Simulation summary

HSE06 predicts that a sodium dopant on a gallium site in monoclinic Ga₂O₃ (energetically preferred configuration in each charge state) (remark: not checked against measurements) has a change in defect formation energy at -1.5% volumetric strain under hydrostatic deformation, charge state -2, Fermi level at the VBM of 160 meV, a change in defect formation energy at +1.5% volumetric strain under hydrostatic deformation, charge state -2, Fermi level at the VBM of -165 meV, a change in defect formation energy at -2% biaxial strain in the (001) plane for charge state -2, with the Fermi level at the VBM of 274 meV, a change in defect formation energy at +2% biaxial strain in the (001) plane for charge state -2, with the Fermi level at the VBM of -552 meV, a formation energy relative to the unstrained crystal at -1% strain under [100] uniaxial stress, charge -2, Fermi energy at the valence band edge of 28 meV and a formation energy relative to the unstrained crystal at +1% strain under [100] uniaxial stress, charge -2, Fermi energy at the valence band edge of -36 meV.
HSE06 gives a silicon dopant on a gallium site paired with an indium-site vacancy in InGaZnO₄ (P2/m) (cations ordered, energetically most favourable configuration at each charge) (remark: the supercell may bias an open shell's anisotropy; not checked against measurements) a change in defect formation energy at -1.5% volumetric strain under hydrostatic deformation, charge state -1, Fermi level at the VBM of -36 meV, a change in defect formation energy at +1.5% volumetric strain under hydrostatic deformation, charge state -1, Fermi level at the VBM of 20 meV, a change in defect formation energy at -2% biaxial strain in the (001) plane for charge state -1, with the Fermi level at the VBM of -358 meV, a change in defect formation energy at +2% biaxial strain in the (001) plane for charge state -1, with the Fermi level at the VBM of 127 meV, a formation energy relative to the unstrained crystal at -1% strain under [100] uniaxial stress, charge -1, Fermi energy at the valence band edge of -47 meV and a formation energy relative to the unstrained crystal at +1% strain under [100] uniaxial stress, charge -1, Fermi energy at the valence band edge of 34 meV.
HSE06 predicts that B on C's site next to B on C's site in 3C-SiC (F-43m) (in its lowest form at each charge) (remark: not checked against measurements) has a change in defect formation energy at -1.5% volumetric strain under hydrostatic deformation, charge state +1, Fermi level at the VBM of 182 meV, a change in defect formation energy at +1.5% volumetric strain under hydrostatic deformation, charge state +1, Fermi level at the VBM of -182 meV and a strain-induced shift in formation energy for the lowest-energy defect orientation, uniaxial stress along [110], +1% strain, q = +1, EF = E_VBM of -120 meV.
HSE06 gives substitutional boron in Si (energetically preferred configuration in each charge state) a change in defect formation energy at -1.5% volumetric strain under hydrostatic deformation, charge state -1, Fermi level at the VBM of -172 meV, a change in defect formation energy at +1.5% volumetric strain under hydrostatic deformation, charge state -1, Fermi level at the VBM of 164 meV, a change in defect formation energy at -2% biaxial strain in the (001) plane for charge state -1, with the Fermi level at the VBM of -386 meV, a change in defect formation energy at +2% biaxial strain in the (001) plane for charge state -1, with the Fermi level at the VBM of 105 meV, a formation energy relative to the unstrained crystal at -1% strain under [110] uniaxial stress, charge -1, Fermi energy at the valence band edge of -140 meV and a formation energy relative to the unstrained crystal at +1% strain under [110] uniaxial stress, charge -1, Fermi energy at the valence band edge of 26 meV.